| Compound | Case | Method | Remark | Result |
|---|---|---|---|---|
| vapor-phase ligand metathesis of SiH3N(CH3)2 with Al(CH3)2Cl giving SiH2ClN(CH3)2 and AlH(CH3)2 | - | r2SCAN-D4//ωB97X-D3(BJ) | not checked against measurements | ΔrH(298 K) 60.8 kJ mol⁻¹ |
| vapor-phase Si2H6 addition to MoO2Br2 producing Mo(SiH3O)2Br2 | - | PW6B95-D3(BJ)//ωB97X-D3(BJ) | not checked against measurements | ΔrH(298 K) -177.3 kJ mol⁻¹ |
| the gas-phase reaction As(OEt)3 + H2O → As(OH)(OEt)2 + EtOH | - | ωB97M(2)//PBE0-D3(BJ) | not checked against measurements | ΔH_rxn at 298 K 3.5 kJ mol⁻¹ |
| vapor-phase SiH2Cl2 addition to MoOF4 producing Mo(SiH2ClO)ClF4 | - | CCSD(T)//ωB97X-D3(BJ) | not checked against measurements | ΔrH(298 K) 48.1 kJ mol⁻¹ |
| gas-phase reaction SbH2(NiPr2) → SbH + HNiPr2 | - | CCSD(T)//PBE0-D3(BJ) | not checked against measurements | ΔH_rxn at 298 K 62.3 kJ mol⁻¹ |
| gas-phase reaction SiBr3N(CH3)2 → CH3NCH2 + SiHBr3 | - | RPBE//PBE0-D3(BJ) | not checked against measurements | ΔrH(298 K) 111.2 kJ mol⁻¹ |
| gas-phase reaction AlH2(acac) → AlH2 + acac | acac: acetylacetonate | r2SCAN+rVV10//PBE0-D3(BJ) | not checked against measurements | ΔrH(298 K) 565.8 kJ mol⁻¹ |
| vapor-phase BH3 addition to WOCl4 producing WH(BH2O)Cl4 | - | PW6B95-D3(BJ)//ωB97X-D3(BJ) | not checked against measurements; a species has a lower, rearranged form | ΔrH(298 K) -35.7 kJ mol⁻¹ |
| gas-phase silylation reaction Al(N(CH3)2)3 + SiH4 → Al(N(CH3)2)2(SiH3) + HN(CH3)2 | - | PW6B95-D3(BJ)//ωB97X-D3(BJ) | not checked against measurements | ΔrH(298 K) 71.4 kJ mol⁻¹ |
| gas-phase silylation Ir(C2H4)2Cp + SiH4 → Ir(C2H4)2(SiH3) + CpH | - | ωB97M-V//ωB97X-D3(BJ) | not checked against measurements | ΔrH(298 K) 128.6 kJ mol⁻¹; Gibbs free energy change for the reaction at 100 °C and 1 bar 112.0 kJ mol⁻¹; Gibbs free energy change for the reaction at 200 °C and 1 bar 107.1 kJ mol⁻¹; Gibbs free energy change for the reaction at 300 °C and 1 bar 102.2 kJ mol⁻¹; Gibbs free energy change for the reaction at 400 °C and 1 bar 97.1 kJ mol⁻¹ |
| gas-phase reaction Al(Me-amd)(C2H5)2 → Al(Me-amd)(C2H5) + C2H5 | Me-amd: N,N'-dimethylacetamidinate | optB88-vdW//PBE0-D3(BJ) | not checked against measurements | ΔrH(298 K) 311.3 kJ mol⁻¹ |
| gas-phase reaction CH3C(CH3)NCCH → CH3CNCCH + CH3 | - | r2SCAN+rVV10//PBE0-D3(BJ) | not checked against measurements | ΔrH(298 K) 362.6 kJ mol⁻¹ |
| gas-phase reaction Al(CH3CH(CH3)O)(CH3)2 + SiH(OSiH3)3 → Al(Si(OSiH3)3)(CH3)2 + CH3CH(CH3)OH | second reactant: a molecular model of a hydride; surface modeled: silica | PBE0-D3(BJ)//ωB97X-D3(BJ) | not checked against measurements; the new group bends back onto the metal, which a surface may not allow | ΔrH(298 K) 137.0 kJ mol⁻¹ |
| gas-phase reaction ZnCl(OiPr) → ZnHCl + Me2CO | - | PBE0-D3(BJ) | not checked against measurements | ΔH_rxn at 298 K 72.1 kJ mol⁻¹; reaction entropy at a temperature of 298 K and a pressure of 1 bar 160 J/(mol K) |
| gas-phase reaction Hf(CH3O)(MeCp)2(CH3) → Hf(MeCp)2(CH3) + CH3O | - | PBE0-D3(BJ) | not checked against measurements | ΔrH(298 K) 422.4 kJ mol⁻¹; entropy change on reaction at a temperature of 298 K and a pressure of 1 bar 184 J/(mol K) |
| gas-phase oxidative addition Ir(EtCp) + HI → IrH(EtCp)I | - | ωB97M-V//ωB97X-D3(BJ) | this method missed its lab check on transition metals' reaction enthalpies; strong spin-orbit coupling is left out | ΔrH(298 K) -377.4 kJ mol⁻¹; Gibbs free energy change for the reaction at 100 °C and 1 bar -314.3 kJ mol⁻¹; Gibbs free energy change for the reaction at 200 °C and 1 bar -296.8 kJ mol⁻¹; Gibbs free energy change for the reaction at 300 °C and 1 bar -279.3 kJ mol⁻¹; Gibbs free energy change for the reaction at 400 °C and 1 bar -261.8 kJ mol⁻¹ |
| gas-phase reaction MoCp2Cl2 → MoCp2Cl + Cl | - | RPBE//PBE0-D3(BJ) | not checked against measurements | ΔrH(298 K) 252.9 kJ mol⁻¹ |
| gas-phase reaction CHCCHCCCHCHO → CHCCHCCCHCO + H | - | RPBE//PBE0-D3(BJ) | not checked against measurements | ΔrH(298 K) 288.3 kJ mol⁻¹ |
| gas-phase protolysis Ru(EtCp)(dmpd) + N2H4 → Ru(NH2NH)(dmpd) + EtCpH | EtCpH: 1-ethylcyclopentadiene, dmpd: 2,4-dimethylpentadienyl | PW6B95-D3(BJ)//ωB97X-D3(BJ) | the same calculation in ωB97M-V missed its lab check on transition metals' reaction enthalpies | ΔrH(298 K) 192.3 kJ mol⁻¹ |
| gas-phase reaction VI4 + H2O → VI3(OH) + HI | - | ωB97M(2)//PBE0-D3(BJ) | not checked against measurements | ΔH_rxn at 298 K 36.6 kJ mol⁻¹ |
| the gas-phase protolysis RuCp2 + HCl → RuCpCl + CpH | - | PW6B95-D3(BJ)//ωB97X-D3(BJ) | the same calculation in ωB97M-V missed its lab check on transition metals' reaction enthalpies | ΔrH(298 K) 195.8 kJ mol⁻¹ |
| gas-phase reaction Ca(NEt2)2 → Ca(NHEt)(NEt2) + C2H4 | - | r2SCAN-D4//PBE0-D3(BJ) | not checked against measurements | ΔH_rxn at 298 K 90.5 kJ mol⁻¹ |
| the gas-phase reaction ZnMe(NEtMe) → ZnHMe + MeN=CHMe | - | PBE0-D3(BJ) | not checked against measurements | ΔH_rxn at 298 K 95.9 kJ mol⁻¹; reaction entropy at a temperature of 298 K and a pressure of 1 bar 142 J/(mol K) |
| gas-phase reaction SiBr4 + HCOOH → SiBr3OCHO + HBr | - | PBE0-D3(BJ)//ωB97X-D3(BJ) | - | ΔrH(298 K) 7.7 kJ mol⁻¹ |